## rubidium silver iodide RbAgI2 [P-3m1]
PBE results
ΔHf: -0.9 eV per atom

## RuCoPtNi intermetallic [Pmmm]
LAK results
remark: not the ground state; doubtful: it includes the strain energy of another functional's geometry
ΔHf: 0.0 eV per atom

## In4NSb3 [P3m1]
PBEsol results
ΔHf: 0.2 eV per atom

## ordered InP0.5Sb0.5 [P-4m2]
SevenNet-l3i5 (machine-learned potential) results
ΔHf: -0.2 eV per atom